Simulation summary

Q: What does DFT (PBEsol) give for hexagonal TiBaAs2 (P63/mmc) (+3.6% (0001) biaxial strain, out-of-plane dimension fixed)?
A: The calculated bandgap energy is 0.0 eV.

Task: estimate the vdW-DF result for rhombohedral Ga4SSe3Te2 (R3m).
Answer: calculated bandgap energy 0.0 eV

Task: estimate the SCAN0 result for zinc-blende GaSb (F-43m) (+2.4% biaxial strain in the (111) plane, other dimensions held) (remark: doubtful).
Answer: calculated bandgap energy 0.8 eV
In the lab, unstrained GaSb (sphalerite, F-43m) shows a band gap of 0.7 eV.

Q: What does hybrid DFT (HSE06) give for orthorhombic MoTiSi4 (F222)?
A: The calculated bandgap energy is 0.0 eV.